Simulation summary

| Compound | Space group | Functional | Result |
|---|---|---|---|
| TiAmCdSbO7 | Imma | r²SCAN | Ti 3d electron count per atom (filled states) 1.9; occupied Ti 3d band center relative to the valence band maximum -5.46 eV; Sb 5s electron count per atom (filled states) 0.6; occupied Sb 5s band center relative to the valence band maximum -10.26 eV; Sb 5p electron count per atom (filled states) 1.0; occupied Sb 5p band center relative to the valence band maximum -6.95 eV |
| ScCoLiF6 | P-31c | r²SCAN+U | Co 3d electron count per atom (filled states) 7.1; occupied Co 3d band center relative to the valence band maximum -2.04 eV; Sc 3d electron count per atom (filled states) 1.0; occupied Sc 3d band center relative to the valence band maximum -4.28 eV; F 2p electron count per atom (filled states) 5.7; occupied F 2p band center relative to the valence band maximum -3.59 eV |
| Pt5Mg3 | Cmmm | r²SCAN | Pt 5d electron count per atom (filled states) 9.2; platinum 5d band centre (filled states only, Fermi level at zero) -3.07 eV |
| Zr(HPO3)2 | P-3m1 | r²SCAN+rVV10 | O 2p electron count per atom (filled states) 5.0; occupied O 2p band center relative to the valence band maximum -2.72 eV |
| AlNi4Ti3 | P4/mmm | r²SCAN | Ti 3d electron count per atom (filled states) 2.9; titanium 3d band centre (filled states only, Fermi level at zero) -2.49 eV; Ni 3d electron count per atom (filled states) 8.8; nickel 3d band centre (filled states only, Fermi level at zero) -2.52 eV; Al 3p electron count per atom (filled states) 2.7; aluminum 3p band centre (filled states only, Fermi level at zero) -3.66 eV |
| C7H5N (cyanobenzene) | C2/c | r²SCAN+rVV10 | C 2p electron count per atom (filled states) 2.8; occupied C 2p band center relative to the valence band maximum -4.06 eV; H 1s electron count per atom (filled states) 0.7; occupied H 1s band center relative to the valence band maximum -5.77 eV; N 2p electron count per atom (filled states) 3.6; occupied N 2p band center relative to the valence band maximum -3.01 eV |
| Al3Mn4Hf2C3 | C2/c | r²SCAN | Hf 5d electron count per atom (filled states) 3.0; hafnium 5d band centre (filled states only, Fermi level at zero) -3.17 eV; Mn 3d electron count per atom (filled states) 5.7; manganese 3d band centre (filled states only, Fermi level at zero) -2.61 eV; Al 3p electron count per atom (filled states) 2.5; aluminum 3p band centre (filled states only, Fermi level at zero) -3.73 eV |
| Ir4Ta3LiSb4 | I-42m | r²SCAN | Sb 5p electron count per atom (filled states) 3.6; occupied Sb 5p band center relative to the valence band maximum -3.71 eV |
| ZnIr3Mo2 | P4/mmm | r²SCAN | Mo 4d electron count per atom (filled states) 5.1; molybdenum 4d band centre (filled states only, Fermi level at zero) -3.05 eV; Ir 5d electron count per atom (filled states) 8.0; iridium 5d band centre (filled states only, Fermi level at zero) -3.24 eV; Zn 3d electron count per atom (filled states) 9.9; zinc 3d band centre (filled states only, Fermi level at zero) -7.21 eV |
| ZnBaGe | P-6m2 | r²SCAN | Ba 5p electron count per atom (filled states) 6.0; barium 5p band centre (filled states only, Fermi level at zero) -13.96 eV; Zn 3d electron count per atom (filled states) 10; zinc 3d band centre (filled states only, Fermi level at zero) -7.51 eV; Ge 4s electron count per atom (filled states) 1.7; germanium 4s band centre (filled states only, Fermi level at zero) -8.22 eV |
| CaBa3Si2 | Ibam | r²SCAN | Ba 5p electron count per atom (filled states) 6.0; occupied Ba 5p band center relative to the valence band maximum -14.14 eV; Si 3p electron count per atom (filled states) 4.4; occupied Si 3p band center relative to the valence band maximum -1.02 eV |
| MoHf2B6 | P6/mmm | r²SCAN | Hf 5d electron count per atom (filled states) 3.0; hafnium 5d band centre (filled states only, Fermi level at zero) -4.67 eV; Mo 4d electron count per atom (filled states) 5.0; molybdenum 4d band centre (filled states only, Fermi level at zero) -3.76 eV; B 2p electron count per atom (filled states) 2.5; boron 2p band centre (filled states only, Fermi level at zero) -5.80 eV |